Calculated properties

[rev-vdW-DF2] atomic O on the N-terminated ε-TaN(10-11) surface, 1.2 O atoms/nm², most stable site: z(O) − z(top atoms of clean surface) = 0.46 angstrom, distance from the oxygen atom to its nearest tantalum neighbor = 1.93 angstrom, AIM atomic charge q_O = -1.11 e
[rev-vdW-DF2] the transition state for diffusion of O into the Ru(0001) surface, the most weakly bound atom of an adsorbed layer of 15.7 O atoms/nm² (9 per cell), with the others left on the surface, between its most stable site on the surface and that up to 2.15 Å deep: z(O) − z(top atoms of clean surface) = -0.74 angstrom, distance from the oxygen atom to its nearest ruthenium neighbor = 1.86 angstrom, shortest distance from this oxygen atom to another oxygen atom of the layer = 3.19 angstrom, AIM atomic charge q_O = -0.95 e
[rev-vdW-DF2] atomic O on the Si-terminated tetragonal MoSi2(112) surface, the most weakly bound atom of an adsorbed layer of 9.7 O atoms/nm² (8 per cell), with the others left on the surface, most stable site (remark: the layer reconstructs the surface, and other reconstructions may be lower; metastable, as a structure with another adatom moved lies lower): z(O) − z(top atoms of clean surface) = 1.04 angstrom, distance from the oxygen atom to its nearest silicon neighbor = 1.68 angstrom, shortest distance from this oxygen atom to another oxygen atom of the layer = 2.57 angstrom, AIM atomic charge q_O = -1.58 e